DFT results

SnCdO2 in P4mm was studied in r2SCAN+D3(BJ), where its volume equals 16.7 Å³/atom. ordered PbHf$_{0.5}$Ti$_{0.5}$O$_3$ in P4/mmm, tetragonal was studied in DFT (PBEsol), where its bulk modulus equals 185 GPa. Within hybrid DFT (HSE06), TiSi$_5$N$_8$ in I$\bar{4}$, tetragonal (at 9 GPa) is found to have a calculated band gap of 4.37 eV. Within PBEsol+U, ordered Sr$_{0.5}$Ca$_{0.5}$TiO$_3$ in P4/mmm, tetragonal (remark: doubtful) is found to have a hole mass (harmonic mean over directions) of 1.121 m_e.